DFT results

formula  method  remark  valence offset (film less substrate) [eV]  conduction offset (film less substrate) [eV]
tetragonal MgSiAs2 (101) deposited on tetragonal AgGaS2 (101), fit 3  r2SCAN+rVV10 with HSE06 band edges  this method missed its lab check  0.35  -0.17
P-4m2 HgCdTe2(001) [zincblende (100)] on F-43m AgI(100)  r2SCAN+rVV10  not checked against measurements  0.07  -1.43
cubic InP (110) deposited on tetragonal AgInSe2 (110)  r2SCAN+rVV10 with dielectric-dependent hybrid r2SCAN band edges  not checked against measurements  0.03  0.53
I-42d MgGeP2(100) on P63mc GaN(11-20)  r2SCAN+rVV10 with HSE06 band edges  -  2.10  0.99